First-principles data

Q: What does HSE06 give for a Ta interstitial defect in ordered Sc0.125Al0.875N (Cm) (an ordered alloy) (remark: a lower state may be missing; this method missed its lab check)?
A: The max. stable charge state q is 5 e and the lowest charge state that is stable is -2 e.

Task: estimate the r²SCAN with HSE06 band edges result for a Ti interstitial defect in ferroelectric orthorhombic ZrO2 (remark: a lower state may be missing; a further charge may be stable).
Answer: max. stable charge state q 4 e and lowest charge state that is stable 0.00 e

Q: What does HSE06 give for Mg substituting for In in wurtzite InN (P63mc) (remark: this method missed its lab check)?
A: The max. stable charge state q is 0.00 e and the lowest charge state that is stable is -1 e.

Q: What does r²SCAN with HSE06 band edges give for Cd on Si's site in GeSi3 (P-4m2) (an ordered alloy, on the 2g site with 2 Si + 2 Ge neighbours at a mean 2.38 Å) (remark: a further charge may be stable; this method missed its lab check)?
A: The max. stable charge state q is 0.00 e.

Task: estimate the HSE06 result for Pd substituting for La in hexagonal La2O3 (remark: a further charge may be stable).
Answer: max. stable charge state q 3 e and lowest charge state that is stable -3 e

Task: estimate the DD-RSH-CAM result for N substituting for Sb in cubic GaSb (remark: a lower state may be missing).
Answer: max. stable charge state q 0.00 e

Task: estimate the r²SCAN with HSE06 band edges result for W substituting for Zr in ordered PbZr0.5Ti0.5O3 (R3m) (remark: a further charge may be stable).
Answer: max. stable charge state q 2 e and lowest charge state that is stable 0.00 e

Q: What does r²SCAN+rVV10 with HSE06 band edges give for a P interstitial defect in hexagonal BN (remark: a lower state may be missing; a further charge may be stable)?
A: The max. stable charge state q is 3 e and the lowest charge state that is stable is -2 e.

Q: What does HSE06 give for Al substituting for Zr in ZrSiO4 (I41/amd) (remark: not checked against measurements)?
A: The max. stable charge state q is 1 e and the lowest charge state that is stable is -1 e.

Task: estimate the DD-RSH-CAM result for C substituting for O in macedonite (PbTiO3) (on the 2c site with 2 Ti neighbours at a mean 1.97 Å) (remark: a further charge may be stable).
Answer: max. stable charge state q 4 e and lowest charge state that is stable -2 e

Task: estimate the HSE06 result for free-standing 2H-phase MoTe2 monolayer with one Te atom replaced by OH.
Answer: upper limit of the stable charge-state range 1 e and stable charge state, min. -1 e

Q: What does r²SCAN with HSE06 band edges give for Zr substituting for Cu in Cu2O (Pn-3m) (remark: a further charge may be stable)?
A: The max. stable charge state q is 3 e and the lowest charge state that is stable is 1 e.

Q: What does HSE06 give for Y on Hf's site in HfO2 (Pca21) (remark: not checked against measurements)?
A: The max. stable charge state q is 1 e and the lowest charge state that is stable is -1 e.

Q: What does HSE06 give for a Na interstitial defect in LiNbO3-type LiTaO3 (remark: a lower state may be missing; the guest may have taken a host atom's site; a further charge may be stable; this method missed its lab check)?
A: The max. stable charge state q is 1 e.

Task: estimate the r²SCAN with HSE06 band edges result for La substituting for In in cubic In2O3 (on the 24d site with 6 O neighbours at a mean 2.19 Å).
Answer: max. stable charge state q 2 e and lowest charge state that is stable 0.00 e

Q: What does r²SCAN+rVV10 with HSE06 band edges give for Cl substituting for Se in ordered GeSe0.75S0.25 (P-1) (an ordered alloy, on the 2i site with 3 Ge neighbours at a mean 2.56 Å) (remark: this method missed its lab check)?
A: The max. stable charge state q is 1 e and the lowest charge state that is stable is -1 e.

Task: estimate the r²SCAN with HSE06 band edges result for Cr on Ga's site in β-Ga2O3 (C2/m) (on the 4i site with 6 O neighbours at a mean 2.00 Å) (remark: a further charge may be stable; the carriers may be the host's own; a charge may not be stable; this method missed its lab check).
Answer: max. stable charge state q 2 e

Task: estimate the r²SCAN with HSE06 band edges result for Li substituting for Sn in tetragonal rutile SnO2 (remark: a further charge may be stable).
Answer: max. stable charge state q 0.00 e and lowest charge state that is stable -3 e

Q: What does DD-RSH-CAM give for Sb substituting for Se in 2H-MoSe2 (remark: a further charge may be stable; this method missed its lab check)?
A: The max. stable charge state q is 0.00 e and the lowest charge state that is stable is -1 e.

Task: estimate the HSE06 result for Cr substituting for W in 2H-WS2 (P63/mmc) (remark: this method missed its lab check).
Answer: max. stable charge state q 0.00 e and lowest charge state that is stable -1 e

Q: What does HSE06 give for Fe substituting for Ba in rhombohedral BaTiO3 (remark: a further charge may be stable; this method missed its lab check)?
A: The max. stable charge state q is 2 e.

Q: What does DD-RSH-CAM give for Zn on Al's site in YAG (Y3Al5O12) (Ia-3d) (on the 24d site with 4 O neighbours at a mean 1.77 Å) (remark: this method missed its lab check)?
A: The max. stable charge state q is 3 e and the lowest charge state that is stable is -1 e.

Q: What does r²SCAN with HSE06 band edges give for an In substitutional in diamond (C) (remark: a charge may not be stable; this method missed its lab check)?
A: The max. stable charge state q is 2 e.

Q: What does r²SCAN+rVV10 with HSE06 band edges give for a H interstitial defect in alpha-As2Te3 (C2/m) (remark: a lower state may be missing; this method missed its lab check)?
A: The max. stable charge state q is 1 e and the lowest charge state that is stable is -1 e.